{"compound": "IrPdCuGa", "space_group": "F-43m", "system": "(110) surface, 8.4 Å film", "method": "HSE06", "remark": "doubtful: it includes the strain energy of another functional's geometry", "surface energy γ [J/m2]": 1.74}
{"compound": "AuCu(110) surface", "space_group": "Pm-3m", "system": "8.6 Å thick", "method": "r2SCAN+SOC", "surface energy γ [J/m2]": 1.18}
{"compound": "WMo2Si6(010) surface", "space_group": "Fmmm", "system": "7.8 Å thick", "method": "r2SCAN+SOC", "surface energy γ [J/m2]": 2.48}
{"compound": "TaNb6Ru7(100) surface", "space_group": "C2/m", "system": "9.2 Å thick", "method": "r2SCAN", "surface energy γ [J/m2]": 2.72}
{"compound": "Fe2Pt3Ni(110) surface", "space_group": "P4/mmm", "system": "5.7 Å thick", "method": "r2SCAN", "surface energy γ [J/m2]": 2.25}
{"compound": "Rh2O3", "space_group": "Pbcn", "system": "(100) surface, 7.2 Å film", "method": "rev-vdW-DF2", "remark": "doubtful: it includes the strain energy of another functional's geometry", "surface energy γ [J/m2]": 1.76}
{"compound": "LaNiRuGe2(100) surface", "space_group": "I-4m2", "system": "12.2 Å thick", "method": "HISS", "remark": "doubtful: it includes the strain energy of another functional's geometry", "surface energy γ [J/m2]": 1.59}
{"compound": "Hf2CoSn", "space_group": "P21/m", "system": "(100) surface, 16.3 Å film", "method": "SG4", "remark": "doubtful: it includes the strain energy of another functional's geometry", "surface energy γ [J/m2]": 1.50}